Computed values

Y3O2F5 (Pnma) by r2SCAN meta-GGA → stiffness matrix element C44 33.7 GPa, stiffness matrix element C55 73.6 GPa, stiffness matrix element C66 51.2 GPa
Ga2Ho (#191) by r2SCAN meta-GGA → ρ × λ (worst axis) 18.1 ×10⁻¹⁶ Ω m²
Al4Pd3Ir (#146) by r2SCAN meta-GGA → lightness (L*) 75, colour parameter a* 2, yellowness (b*) 8, chroma (C*ab) 9
CrGeVO6 (#102) by r2SCAN+U → effective mass of electrons in the (001) plane 5.7 m_e, me* along c 8.0 m_e